Task: estimate the PET-OMat-S+D3(BJ) (machine-learned potential) result for trigonal SnGeSSe3 (#156) (-0.8% (0001) biaxial strain).
Answer: mean atomic volume 23.1 A^3/atom

Q: What does r2SCAN give for InGa2N3 (C2221)?
A: The mean atomic volume is 12.7 A^3/atom.